Computed values

single aluminum adatom on the (111) surface of TiN with a full monolayer of oxygen where the next nitrogen layer would be by r2SCAN+rVV10 (remark: an idealized termination) => dTS(ad–O), shortest, lowest-barrier hop 1.96 Å, saddle-point height over the outermost atom of the clean surface, lowest-energy hopping path 1.48 Å, atoms-in-molecules (AIM) charge at the saddle point of the minimum-barrier hop 1.26 e, magnitude of the adatom's Hirshfeld spin moment at the transition state of the lowest-barrier hop 0.00 Bohr magnetons
Hf2Si (I4/mcm), Si monovacancy by RPBE (remark: the same calculation in r2SCAN missed its lab check on diffusion in compounds; a lower path may exist) => activation energy for migration within the ab plane 5.91 eV, activation energy for diffusion in the basal plane (formation + migration), stoichiometric crystal at 300 °C 8.36 eV
amorphous In-Ga-Zn-O (In:Ga:Zn = 1:2:1), O atom (neighbours In at 2.05 Å (which has 5 O), In at 2.09 Å (6 O), Zn at 2.10 Å (4 O), In at 2.56 Å (5 O); 2.44 Å from the defect) at interstitial H (charge -1; as H on metal; nearest metals Zn at 1.7 Å, In at 2.0 Å, In at 2.6 Å, Zn at 3.0 Å and Ga at 3.1 Å) by DFT (r2SCAN) (remark: not checked against measurements; a learned potential made the glass; usually not the lowest form at this charge; without the cell's charged background, about 0.2 eV higher per unit of positive charge; with the core hole its sign may differ) => O 1s binding energy shift in the initial-state approximation, relative to the O mean in the pristine film -0.53 eV, O 1s binding energy shift without final-state effects, relative to the same atom in the absence of the defect -0.81 eV
H-terminated Si(100)-(2×1) with one H per dimer atom, reaction Si-H* + SiH3(NSi2H6) → Si-SiH3* + disilazane (ligand exchange on a hydrogen-ended surface), 1.18 nm² cell by transition-state theory on HSE06-D3(BJ)//r2SCAN+rVV10 (remark: not checked against measurements) => log10 of the barrier-crossing rate in s⁻¹ per vacant site from the gas phase at 100 °C and 1 Torr -13.3, log10 of the barrier-crossing rate in s⁻¹ per vacant site from the gas phase at 200 °C and 1 Torr -10.5, log10 of the barrier-crossing rate in s⁻¹ per vacant site from the gas phase at 300 °C and 1 Torr -8.6, log10 of the barrier-crossing rate in s⁻¹ per vacant site from the gas phase at 400 °C and 1 Torr -7.3, log_10 k(100 °C) for barrier crossing by the adsorbed reactant (k in s⁻¹) -9.1, log_10 k(200 °C) for barrier crossing by the adsorbed reactant (k in s⁻¹) -4.6
reduced-density amorphous InGaZnO4 (ρ = 5.53 g cm⁻³), Ga atom (bonded to 4 O at 1.82 to 1.85 Å), defect-free, quenched sample 7 by LAK on r2SCAN geometries (remark: such values missed their lab check; a learned potential made the glass) => ⁷¹Ga C_Q -7.2 MHz
bare anatase TiO2(101), ordered monolayer of the thiol C8H18S (R-SH → RS* + H*, R = octyl, H* on a surface anion), 5.17 molecules per nm², 2 per cell by rev-vdW-DF2 (remark: this kind of calculation missed its lab check; such tilts were far too large; protons moved, so the layer isn't quite the equation's product) => average tail tilt angle from the surface normal 29.5 °
amorphous SiO2 with 4.1 OH per nm², O atom (in a molecule with no bond to the surface; bonded to H and C; accepting an H bond from O, donating an H bond to O) of intact adsorbed BuOH, coverage 0.69 per nm² by r2SCAN ΔSCF on r2SCAN+rVV10 geometries (remark: its lab check passed, but had no case like this; one small patch, and a learned potential made the glass; the surface is metastable, as it has a lower form) => O 1s XPS peak position on a binding-energy scale zeroed at the adsorbate-free surface's vacuum level and calibrated with one measured line 538.46 eV, O 1s CLS relative to the substrate component 0.26 eV, O 1s initial-state shift vs. the substrate line -0.07 eV, final-state (screening) contribution to the O 1s binding energy shift from the substrate line 0.33 eV
[FeF3(H2O)2]- (solvent: water), trigonal bipyramidal, quintet by B3LYP-D4/C-PCM with no outer waters => d_min(Fe–F) 1.935 Å, longest Fe–F bond length 2.015 Å, distance between iron and the coordinated water oxygen 2.285 Å